Calculated properties

According to DFT-r2SCAN, Al6Si5 (R-3c) (at 5 GPa) has a conduction-band effective mass of 0.23 m_e.
At the r2SCAN+rVV10 level, LiLa2FeO6 (R-3) (biaxially strained by -3% in the (11-20) plane) (remark: not the ground state; doubtful) shows a conduction-band effective mass of 1.36 m_e.
At the DFT-HSE06 level, C20H14MnS10 (P-1) (remark: doubtful: the gap is so narrow that the bands may be inverted) shows a conduction-band effective mass of 0.59 m_e.
At the DFT-r2SCAN level, MgScNO (Pbcm) shows a conduction-band effective mass of 0.67 m_e.
At the rev-vdW-DF2 level, C10H14O4Pt (P-1) (remark: doubtful) shows a conduction-band effective mass of 2.89 m_e.
According to HSE06+D3(BJ), C4H9N7 (P21/m) has a conduction-band effective mass of 1.95 m_e.
According to DFT-r2SCAN, ordered AlAs0.75Sb0.25 (R3m) ([0001] axis strained uniaxially by -2%) has a conduction-band effective mass of 0.33 m_e.
At the rVV10 level, CH3Br (P21/c) (using the CH3Cl cell parameters) (remark: doubtful) shows a conduction-band effective mass of 2.43 m_e.
According to rev-vdW-DF2, Hf2SnS4Se2 (P3m1) (at 1 GPa) has a conduction-band effective mass of 0.46 m_e.
At the DFT-r2SCAN level, Cd2Zn5Te7 (R3m) shows a conduction-band effective mass of 0.10 m_e.
According to rev-vdW-DF2, ordered Bi2Te1.5S1.5 (Cm) has a conduction-band effective mass of 0.23 m_e.
According to DFT-PBEsol, Li2CuPS4 (Pc) (using the Li2CuSbS4 cell parameters) has a conduction-band effective mass of 1.05 m_e.
At the mTASK level, Al2TeSe (P63mc) (remark: doubtful) shows a conduction-band effective mass of 0.49 m_e.
At the rVV10 level, carbon diselenide (CSe2) (P42/mnm) (applied [110]–[001] shear of +2.25%) (remark: doubtful) shows a conduction-band effective mass of 0.83 m_e.
According to vdW-DF3-opt1, InBiSb2S3Te3 (Cm) (ordering with Cm symmetry, 100% of pairs unlike) has a conduction-band effective mass of 0.17 m_e.
At the rVV10 level, hafnium molybdate (HfMo2O8) (P-3m1) (remark: doubtful: it relaxed to a cell whose proportions differ from the given one's by over 8%) shows a conduction-band effective mass of 0.93 m_e.
According to rev-vdW-DF2, C3H6Cl6Si3 (P-1) (under an applied pressure of 0.5 GPa) (remark: doubtful) has a conduction-band effective mass of 2.84 m_e.
According to DFT-PBEsol, K4Pt2Te3Se (Cm) (biaxially strained by +1.6% in the (100) plane) (remark: doubtful) has a conduction-band effective mass of 0.39 m_e.
At the r2SCAN+D4 level, CH4N2Se (P-421m) (remark: doubtful: the result may have an error that comes from the set-up or the analysis) shows a conduction-band effective mass of 1.85 m_e.
According to DFT-HSE06, Cs2HfBr5I (I4mm) (remark: doubtful) has a conduction-band effective mass of 1.50 m_e.
According to HSE06+D3(BJ), ScCl3 (P21/c) (at 8 GPa) has a conduction-band effective mass of 1.87 m_e.
According to DFT-PBEsol, Ba2CdO3 (I4/mmm) (on the lattice of Sr2CdO3) (remark: doubtful) has a conduction-band effective mass of 0.59 m_e.
According to SCAN, TlGaF6 (R-3) has a conduction-band effective mass of 0.55 m_e.
At the GLLB-SC level, CHI3 (P63) (under an applied pressure of 3 GPa) shows a conduction-band effective mass of 0.66 m_e.
According to HSEsol, indium oxide (In2O3) (Cmc21) (+3% equibiaxial strain in (001), other strain components zero) has a conduction-band effective mass of 0.28 m_e. In experiments on unstrained In2O3 (Ia-3), the electron mass is 0.3 m_e (density-of-states).
At the DFT-PBEsol level, chalcopyrite AgGaSe2 (I-42d) (+0.75% shear strain between [110] and [001]) (remark: doubtful: the gap is so narrow that the bands may be inverted) shows a conduction-band effective mass of 0.04 m_e.
At the DFT (LDA) level, C5H3Cl2HgI2Bi (C2/c) shows a conduction-band effective mass of 1.48 m_e.
According to mTASK, Ba3SnO4 (Amm2) has a conduction-band effective mass of 0.92 m_e.
According to rVV10, C2H5N3O3 (Cc) (under an applied pressure of 4 GPa) (remark: doubtful) has a conduction-band effective mass of 2.31 m_e.
According to DFT-PBEsol, ordered Sn0.75Ge0.25O2 (Pmmm) has a conduction-band effective mass of 0.18 m_e.
According to DFT-HSE06, gamma-silicon nitride (Fd-3m) ([110] axis strained uniaxially by -0.8%) (remark: doubtful: the differences between the cells may be largely numerical noise or rounding) has a conduction-band effective mass of 0.38 m_e. Experimentally, Si3N4 (amorphous) has an electron mass of 0.5 m_e (film, approximate value).
At the AM05 level, tetragonal CaTiO3 (I4/mcm) (-1.5% uniaxial strain along [110]) (remark: doubtful) shows a conduction-band effective mass of 0.76 m_e.